Simulation summary

crystal  system  method  remark  ¹⁷O quadrupolar coupling constant C_Q [MHz]
InGaZnO4 in the amorphous state  O atom (bonded to 1 In and 3 Zn; 3.23 Å from the defect) at an O vacancy holding one H (charge -1; as H on metal; the missing O was bonded to 1 In and 2 Ga; nearest metals Ga at 1.5 Å, Zn at 1.6 Å, Zn at 2.3 Å, Ga at 2.5 Å and Ga at 3.0 Å)  HSE06 on r²SCAN geometries  such values missed their lab check; a learned potential made the glass; metals trap two of the electrons, and in HSE06 such forms are almost never as stable as charge +1  -1.83